According to r2SCAN+U, the (010) facet of bonshtedtite (Na3Fe(CO3)(PO4)) (top layer a half layer of Na, then O) has a sphere-integrated magnetisation of the outermost iron atoms of 3.33 Bohr magnetons. At the r2SCAN level, SrCuSeF (101) (space group P4/nmm) (top layer Se, then CuF) shows an occupied surface-state energy relative to the VBM of 0.25 eV, an empty surface state depth below EC of 0.11 eV and an average surface stress (fxx + fyy)/2 (positive in tension) of 0.5 N/m. At the r2SCAN level, the (001) surface of Fe2Se3S (space group Pm) (ending in Se over Fe and Se, from the bulk band edges) shows a VBM depth below vacuum of 5.00 eV. At the r2SCAN level, La3Co2Zn2 (20-1) (space group C2/m) (top layer LaZn, then Co) shows an E_vac − EF of 2.82 eV. According to r2SCAN with HSE06 band edges, S vacancy in CaCu2S2 (space group P-3m1) has a ZPL energy for hole capture by the -1 charge state of 2.12 eV, a dFC (hole capture, initial charge state -1) of 0.75 eV, an average phonon energy for hole capture in charge state -1 of 14 meV, a S (Huang–Rhys, lower bound) for h⁺ capture at q = -1 of 54.7, a classical barrier for nonradiative hole capture in charge state -1 of 0.63 eV and a peak emission energy Eem for hole capture at charge -1 (if radiative) of 1.38 eV. According to HSE06, a vacancy of In next to a vacancy of P in zinc-blende InP (space group F-43m) (remark: v_In(0) can rearrange into a lower defect; the host may rearrange around v_In(0); v_In can rearrange into a lower defect) has a binding energy of the complex for Va_In[0] + Va_P[1+] ⇌ (Va_In-Va_P)[1+] (> 0 is attractive) of 2.05 eV. According to r2SCAN, RhBO3 (space group R-3c) has a B–O nearest-neighbor distance of 1.37 Å and a Rh–O nearest-neighbor distance of 2.04 Å. According to r2SCAN with HSE06 band edges, Pm on Mg's site in Mg3N2 (space group Ia-3) (remark: 4f levels left out) has a trap level Et − Ev (1+/0) of 2.72 eV and a trap depth Ec − Et (1+/0) of 0.03 eV. According to r2SCAN, LaSiAs3 (010) (space group Pna2_1) (top layer As, then Si2As, from the bulk band edges) has a VBM depth below vacuum of 5.35 eV. At the r2SCAN+rVV10 with HSE06 band edges level, Li_Mg in RbMgAsI6 (space group P312) (remark: further charges may be stable) shows an emission bandwidth at room temperature for electron capture by a center of charge 0 of 0.59 eV. At the r2SCAN with HSE06 band edges level, F_O in Li2TaNbO6 (space group R3) (Wyckoff position 9b at (0.05, 0.34, 0.78)) (remark: further charges may be stable) shows a 300 K emission peak width (FWHM) for capture of a VBM hole by the 0 charge state of 0.64 eV. According to r2SCAN+U, double perovskite Ba2MnMoO6 (111) (space group Fm-3m) (top layer a half layer of Mn, then BaO3) has a surface relaxation Δz of the outer Mn atoms (relative to the slab center, outward positive) of -0.42 Å.